compound, system, theory, IAO charge on Mo [e], intrinsic atomic orbital charge on the acetylacetonate ligand [e], IAO group charge averaged over the hydroxide ligands [e], oxo oxygen partial charge from intrinsic atomic orbital analysis [e], net charge of the inner-sphere water molecule in the intrinsic atomic orbital basis [e], max q_IAO(H) [e]
water-solvated [MoO(C₅H₇O₂)(OH)₂(H₂O)] complex, "distorted octahedral, doublet, ligand bound by 2 carbonyl O; ligand, in any protonation state: acetylacetonate", ωB97M-V/SMD//B3LYP-D4 with no outer waters, 1.79, -0.37, -0.47, -0.58, 0.09, 0.424